First-principles data

DFT (r2SCAN) gives an ordered alloy with titanium at a site fraction x = 1/16 on the silicon sublattice of Si [Fd-3m] (neutral Si15Ti supercell, space group F-43m, (111)[11-2] shear, all other stress components relaxed) an ε⊥ (normal to the slip plane) at shear strain γ = 1.4% of 0.0 %, an ε⊥ (normal to the slip plane) at shear strain γ = 3.5% of 0.0 %, an ε⊥ (normal to the slip plane) at shear strain γ = 7% of 0.0 %, an ε⊥ (normal to the slip plane) at shear strain γ = 10.5% of 0.1 %, an ε⊥ (normal to the slip plane) at shear strain γ = 14% of 0.1 % and an ε⊥ (normal to the slip plane) at shear strain γ = 17.5% of 0.1 %. DFT (r2SCAN) predicts that AlN [P63mc] (wurtzite, (0001)[2-1-10] shear, all other stress components relaxed) has an ε⊥ (normal to the slip plane) at shear strain γ = 21% of 1.6 %, an ε⊥ (normal to the slip plane) at shear strain γ = 24.5% of 1.8 %, an ε⊥ (normal to the slip plane) at shear strain γ = 26.1% of 1.8 %, an ε⊥ (normal to the slip plane) at shear strain γ = 28% of 1.9 % and an ε⊥ (normal to the slip plane) at shear strain γ = 31.5% of 1.8 %.